When rock-salt ScSe (Fm-3m) is calculated with r²SCAN, the ΔHf is -1.80 eV atom⁻¹.
We ran HSE06 on LaRhI (P-3m1) and found that its theoretical energy gap is 0.11 eV.
When ordered Ge0.75Si0.25O2 (No. 154) is calculated with r²SCANh, the high-frequency dielectric constant is 2.69, the lowest optical phonon frequency at Γ is 58 1/cm and the ω_max(Γ) with LO–TO splitting is 1108 1/cm.
We ran r²SCAN on Cu5Ge2 (No. 63) and found that its calculated density is 8.30 g cm⁻³, its signed distance to the hull of all other phases (positive above) is 68 meV atom⁻¹, its crystal binding energy relative to isolated atoms is 3.82 eV atom⁻¹ and its DOS(EF) is 0.34 per eV per atom.
When GdNi2 (No. 227) is calculated with GGA-PBEsol, the average current spin polarisation with electron–phonon scattering alone is 13 %, the max. current spin polarization P_max over all directions (e–ph scattering only) is 13 %, the unsigned mean current spin polarisation with phonon scattering alone is 13 % and the ρel-ph (T = 300 K, lowest-resistivity direction) is 24.62 micro-ohm cm.
We ran r²SCAN on AlCa2NiO5 (No. 46) and found that its average interband ε2 from 800 to 2500 nm is 3.3, its average 700–1350 nm optical absorption per particle volume for a small spherical nanoparticle in water is 8.15 μm² per μm³ and its average 400–700 nm optical absorption per particle volume for a small spherical nanoparticle in water is 16.0 μm² per μm³.
When Co2Ga3Th (No. 191) is calculated with r²SCAN, the calculated density is 9.68 g cm⁻³, the signed distance to the hull of all other phases (positive above) is 40 meV atom⁻¹, the crystal binding energy relative to isolated atoms is 4.38 eV atom⁻¹ and the DOS(EF) is 0.43 per eV per atom.
We ran r²SCAN on BaCu3Ge2 (No. 191) and found that its volume is 18.5 Å3/atom.
When LaAl3(BO3)4 (R32) is calculated with r²SCAN+U, the volume is 9.3 Å3/atom.
When Th3Y (No. 221) is calculated with phonons alone in PBEsol, at 300 K, the electron mean free path at 300 K is 3.2 nm.
When In3MgSc4 (No. 139) is calculated with r²SCAN+rVV10, the magnetic moment is 0.00 μB per atom.
When As5Ca2Cu6 (No. 12) is calculated with r²SCAN, the ΔHf is -0.45 eV atom⁻¹.
We ran optB86b-vdW on LiO3Sb (No. 148) and found that its magnetic moment is 0.00 μB per atom.
When PPr3S2 (No. 71) is calculated with r²SCAN, the r2SCAN electron-phonon resistivity at 300 K in the lowest-resistivity direction, including any SOC correction is 17.09 micro-ohm cm.
When AlAuSe2 (No. 122) is calculated with r²SCAN+rVV10, the magnetic moment is 0.00 μB per atom.
We ran r²SCAN+rVV10 on the (0001) surface of BiSn3Te4 (No. 166) and found that its surface energy γ is 0.31 J/m².